Task: estimate the PBEsol result for wurtzite-type GaN with zinc substituted on 8.33% and hafnium on 8.33% of the cation sites (zero stress, one Ga40Zn4Hf4N48 special quasirandom structure (SQS)) (remark: not checked against measurements).
Answer: static permittivity perpendicular to c (at fixed strain) 10.75 and static permittivity along c (at fixed strain) 13.17

Task: estimate the PBEsol result for wurtzite ZnO with Mg on 25% of the cation sites, with the dopants filling adjacent basal planes in turn (stress-free, Zn36Mg12O48 cell) (remark: not checked against measurements).
Answer: static permittivity perpendicular to c (at fixed strain) 8.69 and static permittivity along c (at fixed strain) 9.17

Q: What does r2SCAN+rVV10 give for wurtzite Al0.75Sc0.25N with Ga on 8.33% of the cation sites (stress-free, one quasi-random Al32Sc12Ga4N48 cell)?
A: The static permittivity perpendicular to c (at fixed strain) is 9.20 and the static permittivity along c (at fixed strain) is 11.97.

Q: What does HSE06 give for wurtzite AlN with Mg on 4.17% of the cation sites and Ta on 2.08% of the cation sites (stress-free, one quasi-random Al45Mg2TaN48 cell)?
A: The static permittivity perpendicular to c (at fixed strain) is 7.93 and the static permittivity along c (at fixed strain) is 9.59.

Task: estimate the PBEsol result for wurtzite-type AlN with calcium substituted on 8.33% and silicon on 8.33% of the cation sites ((0001) epitaxial film, +2% biaxial strain, alloy modeled by one Al40Ca4Si4N48 SQS) (remark: not checked against measurements).
Answer: static permittivity perpendicular to c (at fixed strain) 9.37 and static permittivity along c (at fixed strain) 11.07

Task: estimate the PBEsol result for boron-doped wurtzite AlN (8.33% of cation sites) ((0001) epitaxial film, 0% biaxial strain, alloy modeled by one Al44B4N48 SQS) (remark: not checked against measurements).
Answer: static permittivity perpendicular to c (at fixed strain) 8.59 and static permittivity along c (at fixed strain) 10.18

Task: estimate the r2SCAN+rVV10 result for lanthanum-doped wurtzite AlN (33.3% of cation sites) ((0001) epitaxial film, -3% biaxial strain, alloy modeled by one Al32La16N48 SQS) (remark: not checked against measurements).
Answer: static permittivity perpendicular to c (at fixed strain) 15.56 and static permittivity along c (at fixed strain) 18.21

Task: estimate the LDA result for wurtzite-type Al0.67Sc0.33N with calcium substituted on 8.33% and hafnium on 8.33% of the cation sites (zero stress, one Al24Sc16Hf4Ca4N48 special quasirandom structure (SQS)).
Answer: static permittivity perpendicular to c (at fixed strain) 10.70 and static permittivity along c (at fixed strain) 21.51

Task: estimate the PBEsol result for wurtzite Al0.75Sc0.25N:Si with 6.25% cation-site substitution and 2.08% of cation sites vacant for charge compensation ((0001) epitaxial film, +3% biaxial strain, alloy modeled by one Al32Sc12Si3N48 SQS) (remark: not checked against measurements).
Answer: static permittivity perpendicular to c (at fixed strain) 10.34 and static permittivity along c (at fixed strain) 17.14

Q: What does HSE06 give for La-doped wurtzite AlN with La on 25% of cation sites, filling adjacent (0001) planes one after another (variable-cell relaxation to zero stress, Al36La12N48 supercell) (remark: the cell is held, and may deform if free)?
A: The static permittivity perpendicular to c (at fixed strain) is 13.41 and the static permittivity along c (at fixed strain) is 13.20.

Q: What does LDA give for wurtzite AlN with Sr on 8.33% of the cation sites and Si on 8.33% of the cation sites (stress-free, one quasi-random Al40Sr4Si4N48 cell)?
A: The static permittivity perpendicular to c (at fixed strain) is 9.10 and the static permittivity along c (at fixed strain) is 11.18.

Task: estimate the PBEsol result for wurtzite AlN with Sc on 4.17% of the cation sites (stress-free, one quasi-random Al46Sc2N48 cell).
Answer: static permittivity perpendicular to c (at fixed strain) 8.48 and static permittivity along c (at fixed strain) 10.19

Q: What does LDA give for wurtzite GaN with Sc on 37.5% of the cation sites (stress-free, one quasi-random Ga30Sc18N48 cell) (remark: not checked against measurements)?
A: The static permittivity perpendicular to c (at fixed strain) is 11.07 and the static permittivity along c (at fixed strain) is 13.90.

Task: estimate the HSE06 result for wurtzite-type AlN with calcium substituted on 4.17% and zirconium on 4.17% of the cation sites (zero stress, one Al44Ca2Zr2N48 special quasirandom structure (SQS)).
Answer: static permittivity perpendicular to c (at fixed strain) 8.25 and static permittivity along c (at fixed strain) 10.28

Task: estimate the PBEsol result for lutetium-doped wurtzite Al0.83Sc0.17N (4.17% of cation sites) (zero stress, one Al38Sc8Lu2N48 special quasirandom structure (SQS)).
Answer: static permittivity perpendicular to c (at fixed strain) 9.38 and static permittivity along c (at fixed strain) 11.89

Q: What does r2SCAN+rVV10 give for wurtzite Al0.67Sc0.33N carrying Ca on the cation sublattice at 2.08% site occupancy and O on the anion sublattice at 2.08% site occupancy (zero stress, one Al31Sc16CaN47O special quasirandom structure (SQS))?
A: The static permittivity perpendicular to c (at fixed strain) is 9.48 and the static permittivity along c (at fixed strain) is 13.32.

Task: estimate the r2SCAN result for ytterbium-doped wurtzite AlN (33.3% of cation sites) (zero stress, one Al32Yb16N48 special quasirandom structure (SQS)).
Answer: static permittivity perpendicular to c (at fixed strain) 9.47 and static permittivity along c (at fixed strain) 12.50

Task: estimate the r2SCAN+rVV10 result for wurtzite GaN with In on 33.3% of the cation sites ((0001) film at +3% biaxial strain, one quasi-random Ga32In16N48 cell) (remark: not checked against measurements).
Answer: static permittivity perpendicular to c (at fixed strain) 11.84 and static permittivity along c (at fixed strain) 12.51

Q: What does PBEsol give for Sc-doped wurtzite AlN with Sc on 50% of cation sites, filling adjacent (0001) planes one after another (variable-cell relaxation to zero stress, Al24Sc24N48 supercell)?
A: The static permittivity perpendicular to c (at fixed strain) is 11.01 and the static permittivity along c (at fixed strain) is 12.86.

Task: estimate the LDA result for wurtzite-type AlN with lanthanum on 8.33% of the cation sites, segregated to every second (0001) plane (variable-cell relaxation to zero stress, Al44La4N48 supercell).
Answer: static permittivity perpendicular to c (at fixed strain) 9.92 and static permittivity along c (at fixed strain) 11.03

Task: estimate the r2SCAN result for wurtzite-type AlN with magnesium substituted on 8.33% and hafnium on 8.33% of the cation sites ((0001) epitaxial film, +3% biaxial strain, alloy modeled by one Al40Mg4Hf4N48 SQS) (remark: not checked against measurements).
Answer: static permittivity perpendicular to c (at fixed strain) 8.91 and static permittivity along c (at fixed strain) 11.99

Task: estimate the r2SCAN+rVV10 result for scandium-doped wurtzite AlN (33.3% of cation sites) ((0001) epitaxial film, +2% biaxial strain, alloy modeled by one Al32Sc16N48 SQS) (remark: not checked against measurements).
Answer: static permittivity perpendicular to c (at fixed strain) 9.71 and static permittivity along c (at fixed strain) 14.95

Q: What does HSE06 give for wurtzite AlN with compensating vacancies on 2.08% of the cation sites and compensating vacancies on 2.08% of the N sites (stress-free, Al47N47 cell)?
A: The static permittivity perpendicular to c (at fixed strain) is 7.74 and the static permittivity along c (at fixed strain) is 9.82.

Task: estimate the PBEsol result for wurtzite Al0.75Sc0.25N with Ga on 8.33% of the cation sites ((0001) film at -3% biaxial strain, one quasi-random Al32Sc12Ga4N48 cell) (remark: not checked against measurements).
Answer: static permittivity perpendicular to c (at fixed strain) 9.47 and static permittivity along c (at fixed strain) 11.28

Q: What does PBEsol give for wurtzite GaN with Mg on 12.5% of the cation sites and compensating vacancies on 4.17% of the N sites (zero stress, one Ga42Mg6N46 special quasirandom structure (SQS)) (remark: not checked against measurements; the gap is narrow, which makes responses unsure)?
A: The static permittivity perpendicular to c (at fixed strain) is 10.94 and the static permittivity along c (at fixed strain) is 12.09.

Task: estimate the PBEsol result for w-ZnO with 2.08% S on the anion sublattice (variable-cell relaxation to zero stress, Zn48O47S supercell) (remark: not checked against measurements).
Answer: static permittivity perpendicular to c (at fixed strain) 10.07 and static permittivity along c (at fixed strain) 10.94

Q: What does HSE06 give for wurtzite AlN with Zn on 12.5% of the cation sites and compensating vacancies on 4.17% of the N sites (stress-free, one quasi-random Al42Zn6N46 cell)?
A: The static permittivity perpendicular to c (at fixed strain) is 7.82 and the static permittivity along c (at fixed strain) is 9.37.

Q: What does LDA give for lutetium-doped wurtzite Al0.67Sc0.33N (12.5% of cation sites) (zero stress, one Al26Sc16Lu6N48 special quasirandom structure (SQS))?
A: The static permittivity perpendicular to c (at fixed strain) is 10.40 and the static permittivity along c (at fixed strain) is 16.28.

Q: What does HSE06 give for wurtzite Al0.75Sc0.25N with Mg on 18.8% of the cation sites and compensating vacancies on 6.25% of the N sites (stress-free, one quasi-random Al27Sc12Mg9N45 cell)?
A: The static permittivity perpendicular to c (at fixed strain) is 9.05 and the static permittivity along c (at fixed strain) is 15.66.

Q: What does r2SCAN+rVV10 give for boron-doped wurtzite AlN (6.25% of cation sites) (zero stress, one Al45B3N48 special quasirandom structure (SQS))?
A: The static permittivity perpendicular to c (at fixed strain) is 8.08 and the static permittivity along c (at fixed strain) is 9.44.

Task: estimate the HSE06 result for wurtzite-type AlN with magnesium substituted on 16.7% and zirconium on 16.7% of the cation sites (zero stress, one Al32Mg8Zr8N48 special quasirandom structure (SQS)).
Answer: static permittivity perpendicular to c (at fixed strain) 9.32 and static permittivity along c (at fixed strain) 12.82

Task: estimate the r2SCAN+rVV10 result for wurtzite GaN with Ca on 8.33% of the cation sites and Hf on 8.33% of the cation sites ((0001) film at 0% biaxial strain, one quasi-random Ga40Ca4Hf4N48 cell) (remark: not checked against measurements).
Answer: static permittivity perpendicular to c (at fixed strain) 10.30 and static permittivity along c (at fixed strain) 12.24